First-principles data

Compound & Space group & Functional & Shear modulus [GPa] & Young's modulus [GPa] & experiment \\
\hline
Zr2CuGe2 & C2/m, no. 12 & r²SCAN & 81 & 203 & - \\
Mo4N3 & Imm2, no. 44 & r²SCAN & 186 & 474 & - \\
ScCo2Ni2InSn2 & P-4m2 & r²SCAN & 48 & 126 & - \\
Pd4Au3Zn & I4/mmm, no. 139 & r²SCAN & 25 & 71 & - \\
Nb2SiTe4 & P-1, no. 2 & r2SCAN+D4 & 26 & 63 & - \\
V5Sb4 & I4/m & GGA-PBEsol & 59 & 148 & - \\
Mg2ZnTe3 & Cc, no. 9 & r2SCAN+rVV10 & 16 & 43 & - \\
CuSn12Si16As3 & P1, no. 1 & r²SCAN & 41 & 103 & - \\
LaHf2F11 & Ibam, no. 72 & r²SCAN & 45 & 116 & - \\
MgHg2CdSe4 & I-42m, no. 121 & r2SCAN+rVV10 & 14 & 38 & - \\
TiNbFe4 & P-3m1, no. 164 & r²SCAN & 90 & 227 & - \\
AgCdInS3 & Cm, no. 8 & r2SCAN+rVV10 & 14 & 38 & - \\
Sr6TaO8 & Fm-3m, no. 225 & r²SCAN & 51 & 128 & - \\
Ho2GaSi & P21/m, no. 11 & GGA-PBEsol & 60 & 146 & - \\
Au2CdSn & P21/m, no. 11 & r²SCAN & 12 & 35 & - \\
Sr2IrAl & R3m, no. 160 & r²SCAN & 10 & 26 & - \\
TlTb5Te4 & I4/m, no. 87 & r2SCAN+rVV10 & 36 & 92 & - \\
HfZr5C6 & C2/m, no. 12 & r²SCAN & 175 & 420 & - \\
Pd4Si & Cmmm, no. 65 & r²SCAN & 57 & 154 & Pd4Si (amorphous): shear modulus 35 GPa, Young's modulus 88 GPa \\
BaCa2Ga2Al3 & P63/mmc, no. 194 & r2SCAN+rVV10 & 37 & 89 & - \\
PbGeTeO6 & P312, no. 149 & r2SCAN+rVV10 & 54 & 142 & - \\
TiS & P-6m2, no. 187 & r2SCAN+rVV10 & 110 & 265 & - \\
Li4MgSb2 & R3m, no. 160 & r2SCAN+rVV10 & 28 & 68 & - \\
Pt3Sn2 & Cmcm, no. 63 & r²SCAN & 42 & 115 & - \\
YZrSn & I4/mmm, no. 139 & GGA-PBEsol & 36 & 95 & - \\
Ruddlesden-Popper Sr4Fe3O10 & - & r²SCAN & 87 & 217 & - \\
TmNi4In & F-43m, no. 216 & r²SCAN & 64 & 168 & - \\
L21 Co2TiSn & - & r²SCAN & 92 & 234 & - \\
Th3P2Te & P63/mmc & r²SCAN & 43 & 113 & - \\
CuIn31O32 & I4mm, no. 107 & r²SCAN & 27 & 73 & - \\
Co4Pd5 & I4/mmm, no. 139 & r²SCAN & 71 & 190 & - \\
MnPtZn2 & Pmmn, no. 59 & r²SCAN & 56 & 147 & - \\